Compound, Symmetry, Case, Functional, Remark, Result
tantalum nitride Ta4N5, #87, diffusion of interstitial Al, optB86b-vdW on r2SCAN geometries, not checked against measurements, "diffusion barrier along [001] 4.89 eV; upper bound on the barrier to 3D long-range migration, Em 5.11 eV; transition-state solution energy of Al, highest saddle, vs. elemental bulk Al 5.13 eV"
molybdenum mononitride, #62, "vacancy-mediated Ag diffusion, substituting for Mo, with an Mo vacancy partner, cell setting b < c < a", DFT-r2SCAN, "not checked against measurements; the perfect host can distort, which makes this less sure; a structure wasn't relaxed in its final electronic state; activation energies built on it missed their lab check", "diffusion barrier along [010] 2.85 eV; upper limit of the migration energy within the (100) plane 3.12 eV; upper bound on the barrier to 3D long-range migration, Em 3.34 eV; highest saddle-point energy for solute jumps, relative to the most stable solute–vacancy pair 0.11 eV"
anatase titania, #141, "diffusion of interstitial Co, path: the lowest for long-range travel, charge +3", DFT-PBEsol, not checked against measurements, migration barrier 0.93 eV
"single Al vacancy on CuAl(001) (C2/m structure, Al/Cu termination)", -, "ideal bulk cut, most stable termination, unit cell with β = 125°", RPBE, the same calculation in r2SCAN missed its lab check on pure metals' adatoms; its lowest form is Cu vacancy plus Cu on Al's site; a lower path may exist, "migration energy perpendicular to [0-10] 1.36 eV; activation energy for diffusion perpendicular to [0-10] (formation + migration), stoichiometric crystal at 300 °C 2.11 eV; E‡ for migration at right angles to [0-10], relative to the unreconstructed defect configuration 1.22 eV"
Ta2Si, I4/mcm, Si vacancy, DFT-r2SCAN, this method missed its lab check on diffusion in compounds, "migration barrier along c 1.42 eV; Ea of diffusion along [001], formation energy included, stoichiometric material at 300 °C 4.14 eV"
the Al adatom on Al-terminated D023 Al3Zr(001), -, "ideal cut, lowest-energy termination", RPBE, the same calculation in r2SCAN missed its lab check on pure metals' adatoms; this ideal face wouldn't be stable in equilibrium, migration barrier 0.48 eV; migration barrier counted from the lowest metastable state on its path 0.18 eV
niobium subnitride, #162, "vacancy-mediated Cu diffusion, occupying the Nb lattice site, associated with a missing Nb atom", PBEsol on r2SCAN geometries, not checked against measurements; activation energies built on it missed their lab check, "in-plane migration barrier, (001) plane 2.90 eV; upper bound on the barrier to 3D long-range migration, Em 3.09 eV; highest saddle-point energy for solute jumps, relative to the most stable solute–vacancy pair 2.90 eV"
tantalum nitride Ta4N3, #139, "diffusion of interstitial Ni, atomically ordered alloy", optB86b-vdW on r2SCAN geometries, not checked against measurements; a lower path may be missing, "in-plane migration barrier, (001) plane 4.17 eV; upper bound on the barrier to 3D long-range migration, Em 4.39 eV; transition-state solution energy of Ni, highest saddle, vs. elemental bulk Ni 6.34 eV"
diffusion of the interstitial H in bulk diamond-cubic Si, -, charge 0, DFT-PBEsol, not checked against measurements, migration energy 0.23 eV
diffusion of the Ni self-interstitial along the metastable form of the coincidence interface of NiAl(110) with N-terminated wurtzite AlN(000-1), -, "8:11 coincidence cell, rotation angle 12.4°, AlN strained by 3.7% and -2.7%", DFT-PBEsol, "the same calculation in r2SCAN missed its lab check; an idealized interface; the defect's lowest form includes an antisite, and might come apart; the clean interface may be only metastable", migration energy barrier in the [1-10] direction 1.02 eV
diffusion of the interstitial H along the Σ3 (111)[1-10] symmetric tilt grain boundary in CsCl-type IrAl, -, -, RPBE, not checked against measurements, "migration energy barrier in the [1-10] direction 0.77 eV; migration energy barrier in the [11-2] direction 0.77 eV; lowest-direction migration energy relative to bulk 0.21 eV; migration barrier in the easiest direction minus the bulk's, plus the segregation energy -1.20 eV"
diffusion of the Ru self-interstitial along the coincidence interface of RuAl(110) with Ta-terminated WC-type TaN(0001), -, "6:10 coincidence cell, rotation angle 24.7°, TaN strained by 1.6% and -0.5%", DFT-PBEsol, the same calculation in r2SCAN missed its lab check; an idealized interface, "migration energy barrier in the [001] direction 1.22 eV; migration energy barrier in the [1-10] direction 1.22 eV; lowest-direction migration energy relative to bulk 1.15 eV; migration barrier in the easiest direction minus the bulk's, plus the segregation energy -0.62 eV"
diplatinum silicide, #139, substitutional Pt on the Si sublattice paired with a single Si vacancy, RPBE, the same calculation in r2SCAN missed its lab check on diffusion in compounds; a lower path may exist, "activation energy for migration within the ab plane 2.13 eV; basal-plane diffusion activation energy Q, E_f + Em, stoichiometric composition at 300 °C 5.91 eV; migration barrier along c 2.33 eV; Ea of diffusion along [001], formation energy included, stoichiometric material at 300 °C 6.12 eV"
molybdenum, #229, "Mo diffusion via vacancies, path: a nearest-neighbour hop", RPBE, -, migration barrier 1.24 eV
Rh adatom on CsCl-structured RhAl(211) with mixed Al–Rh termination, -, ideal truncation of the bulk crystal, DFT-PBEsol, the same calculation in r2SCAN missed its lab check on pure metals' adatoms; this ideal face wouldn't be stable in equilibrium, "activation energy for migration along [01-1] 2.00 eV; Arrhenius activation energy for diffusion (formation + migration) in direction [01-1], stoichiometric material at 300 °C 3.22 eV"
ditantalum carbide, #164, diffusion of interstitial W, HSE06 on r2SCAN geometries, not checked against measurements; a hybrid on so coarse a k-mesh is unreliable in a metal, "in-plane migration barrier, (001) plane 3.12 eV"
diffusion of the Al vacancy along the (101)[010] symmetric tilt grain boundary in θ-CuAl2, -, -, DFT-PBEsol, not checked against measurements; a lower structure of the clean boundary exists, "migration energy barrier in the [010] direction 0.73 eV; migration energy barrier in the [-101] direction 0.73 eV; lowest-direction migration energy relative to bulk 0.21 eV; migration barrier in the easiest direction minus the bulk's, plus the segregation energy -0.37 eV"
the Si vacancy on Si-terminated C54 TiSi2(111), -, "ideal cut, with a the shortest axis and c the longest", RPBE, "the same calculation in r2SCAN missed its lab check on pure metals' adatoms; another, rearranged cut of this plane is lower; the path runs obliquely to this direction", "activation energy for migration along [-110] 1.18 eV; Arrhenius activation energy for diffusion (formation + migration) in direction [-110], stoichiometric material at 300 °C 1.67 eV; migration energy perpendicular to [-110] 1.18 eV; activation energy for diffusion perpendicular to [-110] (formation + migration), stoichiometric crystal at 300 °C 1.67 eV"
Ti adatom on Mn5Si3-structured Ti5Si3(0001) with mixed Si–Ti termination, -, "bulk-terminated, minimum-surface-energy termination", DFT-PBEsol, the same calculation in r2SCAN missed its lab check on pure metals' adatoms; uses lower magnetic states in which it wasn't relaxed, "migration barrier 1.42 eV; effective diffusion barrier, formation energy plus migration barrier, stoichiometric crystal at 300 °C 1.58 eV"
low quartz (silicon dioxide), -, "diffusion of interstitial Fe, path: the lowest for long-range travel along one line, charge +2", DFT-r2SCAN, not checked against measurements, migration barrier 0.08 eV; migration volume (positive if pressure raises the barrier) 0.5 Å^3
ZrN, Fm-3m, "Pt migration by the vacancy mechanism, on N's site, paired with a vacancy of N", DFT-r2SCAN, not checked against measurements; activation energies built on it missed their lab check, "migration energy for three-dimensional diffusion 3.42 eV; highest saddle-point energy for solute jumps, relative to the most stable solute–vacancy pair 2.97 eV"
single aluminum adatom on the aluminum/ruthenium-terminated (211) face of CsCl-structured RuAl, -, ideal truncation of the bulk crystal, DFT-PBEsol, the same calculation in r2SCAN missed its lab check on pure metals' adatoms; no saddle was resolved above the path's highest minimum; the saddle point is unconfirmed; this ideal face wouldn't be stable in equilibrium; uses lower magnetic states in which it wasn't relaxed, activation energy for migration along [01-1] 1.77 eV; migration energy perpendicular to [01-1] 1.59 eV
diamond-cubic Ge, Fd-3m, "H migration by the interstitial mechanism, path: the lowest for long-range travel, charge -1", DFT-PBEsol, -, migration barrier 0.44 eV
molybdenum monocarbide, #187, "vacancy-mediated Ru diffusion, occupying the Mo lattice site, associated with a missing Mo atom", optB86b-vdW on r2SCAN geometries, not checked against measurements; activation energies built on it missed their lab check, "diffusion barrier along [001] 3.39 eV; upper bound on the barrier to 3D long-range migration, Em 3.74 eV; highest saddle-point energy for solute jumps, relative to the most stable solute–vacancy pair 2.16 eV"
ruthenium monosilicide, #221, Ru self-interstitial (Ru_{i}), RPBE, the same calculation in r2SCAN missed its lab check on diffusion in compounds; a lower path may exist, "migration barrier 0.59 eV; activation enthalpy of diffusion, ΔHf + ΔHm, at stoichiometry and 300 °C 8.03 eV"
rhodium monosilicide, #62, substitutional Si on the Rh sublattice paired with a single Rh vacancy, DFT-PBEsol, the same calculation in r2SCAN missed its lab check on diffusion in compounds; a lower path may exist, "migration barrier along the a axis 2.84 eV; sum of defect formation energy and migration barrier along a, stoichiometric crystal at 300 °C 7.58 eV; activation energy for a-axis migration, measured from the lowest-lying metastable configuration on the path 2.72 eV; activation energy for migration along [010] 2.68 eV; total diffusion barrier along the b axis including defect formation, at stoichiometry and 300 °C 7.43 eV; activation energy for b-axis migration, measured from the lowest-lying metastable configuration on the path 2.57 eV"
bixbyite In2O3, Ia-3, "Fe migration by the vacancy mechanism, path: the lowest for long-range travel, on In's site, paired with a vacancy of In, charge -3", DFT-HSE06, not checked against measurements, migration barrier 1.90 eV
diffusion of the Co vacancy along the coincidence interface of Si-terminated CoSi2(111) with N-terminated WC-type TaN(0001), -, "7:12 coincidence cell, rotation angle 10.9°, TaN strained by -2.2% and -2.2%", DFT-PBEsol, the same calculation in r2SCAN missed its lab check; an idealized interface; a lower structure may exist; the clean interface may be only metastable, "migration energy barrier in the [-101] direction 1.58 eV; migration energy barrier in the [1-21] direction 1.58 eV; lowest-direction migration energy relative to bulk -0.98 eV; migration barrier in the easiest direction minus the bulk's, plus the segregation energy -2.14 eV"
zinc-blende ZnS, -, "diffusion of interstitial F, path: the lowest for long-range travel, charge -1", DFT-PBEsol, not checked against measurements, "migration barrier 1.17 eV; migration volume (positive if pressure raises the barrier) -2.5 Å^3; minimum ∂Em/∂ε_biax over orientations, (001) plane, tensile strain positive -14 meV/%; rate of change of the diffusion barrier with equibiaxial tensile strain in the (001) plane, highest value over orientations 22 meV/%; minimum strain derivative of the migration barrier over orientations, uniaxial stress along [110] (tensile strain positive) -42 meV/%; upper limit over orientations of the slope of hopping barrier versus tensile strain, uniaxial loading along [110] 27 meV/%"
4H-carborundum, -, "Sb–vacancy pair moving on the Si sublattice, path: the lowest for long-range travel, charge -2", DFT-HSE06, not checked against measurements, migration barrier 2.77 eV
tantalum disilicide, #180, "vacancy-mediated Pt diffusion, occupying the Ta lattice site, associated with a missing Ta atom", DFT-r2SCAN, not checked against measurements; an upper bound; activation energies built on it missed their lab check, "diffusion barrier along [001] 5.80 eV; upper bound on the barrier to 3D long-range migration, Em 6.18 eV; highest saddle-point energy for solute jumps, relative to the most stable solute–vacancy pair 1.91 eV"
Ni-Al compound Ni5Al3, #65, "Ni self-interstitial (Ni_{i}), axes labelled so that a is shorter than b", DFT-r2SCAN, this method missed its lab check on diffusion in compounds, "migration barrier along the a axis 0.57 eV; sum of defect formation energy and migration barrier along a, stoichiometric crystal at 300 °C 4.36 eV; activation energy for a-axis migration, measured from the lowest-lying metastable configuration on the path 0.19 eV; activation energy for migration along [010] 0.46 eV; total diffusion barrier along the b axis including defect formation, at stoichiometry and 300 °C 4.26 eV; migration barrier along c 0.46 eV"